- AgSO₄ [No. 15]: r2SCAN calculated band gap 0.54 eV
- K₂LiPS₄ [No. 111]: HSE06 calculated band gap 3.89 eV
- Rb₂PtS₂ [No. 71]: HSEsol calculated band gap 2.37 eV
- SrCa₂N₂ [No. 164]: r2SCAN calculated band gap 2.13 eV
- MgZnTi₂O₆ [No. 146]: DD-r²SCANH with spin-orbit coupling calculated band gap 5.62 eV
- SrZr2SnS6 [P21/m], start: r²SCAN: GW (G0W0@r²SCAN) calculated band gap 1.92 eV
- La₃AcN₂Te₃ [No. 8]: r²SCANh calculated band gap 1.73 eV
- Sc₂Hf₅O₁₃ [No. 1]: PBE calculated band gap 4.25 eV